Computed values

When oxygen interstitial near the heterointerface of an amorphous Al2O3 film on amorphous InGa3Zn2O8 (1.9 Å into the amorphous InGa3Zn2O8 from interface 1, bonded to 2 Ga + 1 Zn at charge +1, bonded to 1 Ga + 1 In + 1 Zn at charge -2) is calculated with TASK (remark: one site in one model; the glass itself may hold the carrier; includes a wider rearrangement of the stack; the defect moves or rebonds away from this site; not converged with the cell's size; the same calculation in HSE06 missed its lab check), the transition level above valence band of amorphous InGa3Zn2O8 (0/-2) is 0.78 eV.

We ran HSE06 on In_Hf defect near the interface between amorphous HfO2 and the amorphous InGa3Zn2O8 beneath it (5.7 Å from interface 2 in a-HfO2, coordinated by 7 O) (remark: one site in one model; a metastable level; the glass itself may hold the carrier; includes a wider rearrangement of the stack; this method missed its lab check) and found that its transition level above valence band of amorphous InGa3Zn2O8 (0/-1) is 0.40 eV, its transition level below conduction band of amorphous InGa3Zn2O8 (0/-1) is 2.46 eV, its transition level above valence band of amorphous HfO2 (0/-1) is 0.30 eV and its transition level below conduction band of amorphous HfO2 (0/-1) is 5.26 eV.